hexagonal MoCo5 (P-62m); GGA-PBEsol; near-Fermi-level density of states (DOS, window half-width ≈ 0.2 eV): 1.062 states/eV per atom; spin polarization P close to the Fermi level: -16.35 %; Hill-averaged shear modulus GH: 131.2 GPa; Young's modulus (Voigt–Reuss–Hill average): 338.7 GPa; second-order elastic constant C11: 443.8 GPa; second-order elastic constant C12: 194.4 GPa
ZnLaYAl (F-43m); HISS; near-Fermi-level density of states (DOS, window half-width ≈ 0.2 eV): 0.498 states/eV per atom; Fermi-surface average of vF: 4.717 10⁵ m/s; Hill-averaged shear modulus GH: 41.60 GPa; Young's modulus (Voigt–Reuss–Hill average): 100.8 GPa; second-order elastic constant C11: 91.05 GPa; second-order elastic constant C12: 41.71 GPa